Calculated properties

Q: What does HSE06 give for interstitial Ni in 4H-SiC (P63mc) (4H polytype, charge +1, 1 unpaired electron) (remark: rough, as its electronic state depends on the k-points)?
A: The on-site force constant of Ni along the softest direction is 12.7 eV/Å², the on-site force constant of Ni along the intermediate principal axis is 14.5 eV/Å² and the Ni self-force constant along the stiffest principal axis is 21.1 eV/Å².

Task: estimate the HSE06 result for a Ni-on-Al substitution (NiAl) in wurtzite AlN (defect charge -2, spin magnetic moment 1 μ$_{B}$) (remark: rough, as an atom is too loosely held to be harmonic).
Answer: on-site force constant of Ni along the softest direction 2.1 eV/Å², on-site force constant of Ni along the intermediate principal axis 2.3 eV/Å² and Ni self-force constant along the stiffest principal axis 10.3 eV/Å²